Q: What does r2SCAN meta-GGA give for Vac_Al⁰ in AlZr₄N₃ in P6₃/mmc, no. 194 (Al-rich)?
A: The formation enthalpy is 2.94 eV.

Task: estimate the r2SCAN+rVV10 result for SiTeS in C2/m, no. 12.
Answer: mass density 3.48 g/cm^3, decomposition energy ΔE_d (compound minus competing phases) 40 meV atom⁻¹ and cohesive energy 3.84 eV per atom

Task: estimate the r2SCAN meta-GGA result for RbNbSBr₄ in C2, no. 5.
Answer: electron polaron level below the CBM 0.62 eV, self-trapping energy of the electron polaron 0.18 eV and small electron polaron binding energy on a metal or metalloid site 0.18 eV

Q: What does r2SCAN meta-GGA give for the (101) facet of NaCd₁₁(CN₂)₁₂ in C2/m, no. 12?
A: The surface energy γ is 0.38 J/m².

Task: estimate the DD-RSH-CAM with spin-orbit coupling result for YWN3 in C2/c.
Answer: computed excess of the smallest direct bandgap over the fundamental bandgap at the DD-RSH-CAM level 0.16 eV

Task: estimate the r2SCAN meta-GGA result for BaRhBi in C2/m, no. 12.
Answer: average volume per atom 30.3 Å³ per atom

Q: What does r2SCAN+U ΔSCF, scaled to measurement give for BaGa(BO₃)F₂ in P6₃/m, no. 176?
A: The estimated position of the lowest-energy 4f–5d absorption of trivalent cerium is 5.02 eV.

Task: estimate the r2SCANh result for Ca8Mg8SbO4(AsO4)7F8 in C2.
Answer: mass density 3.88 g/cm^3 and decomposition energy ΔE_d (compound minus competing phases) 18 meV atom⁻¹

Task: estimate the r2SCAN meta-GGA result for MnGaSi in I4mm, no. 107.
Answer: computed band gap 0.76 eV

Task: estimate the vdW-DF-cx result for pyrite-type PbO2 in Pa-3.
Answer: mass density 10.11 g/cm^3, decomposition energy ΔE_d (compound minus competing phases) 19 meV atom⁻¹ and density of states at the Fermi level 0.07 per eV per atom
In experiments on PbO2 (plattnerite, P42/mnm), the density is 9.64 g/cm³.

Q: What does r2SCAN meta-GGA give for Va_V⁰ in V₆IrAl in Pm3̄, no. 200?
A: The net magnetic moment of the vacancy supercell relative to the pristine supercell is 1.07 Bohr magnetons.

Q: What does r2SCAN+U+rVV10 give for LiMg3VO5 in Cm?
A: The average volume per atom is 9.1 Å³ per atom.

Q: What does r2SCAN+rVV10 give for the (401) facet of Ba₅Tl₂I₂ in Cmce, no. 64?
A: The surface energy γ is 0.42 J/m².

Task: estimate the r2SCAN meta-GGA result for the (100) surface of alpha-Sr2VO4 in I4/mmm.
Answer: r2SCAN molecular adsorption energy of CH₄ -0.22 eV

Task: estimate the r2SCAN meta-GGA result for Mn₂Pd₄AlSn in R3̄m, no. 166.
Answer: computed band gap 0.00 eV

Task: estimate the r2SCAN meta-GGA result for ordered ZnSn₀.₅Ge₀.₅N₂ in Pmn2₁, no. 31.
Answer: bulk modulus B 169 GPa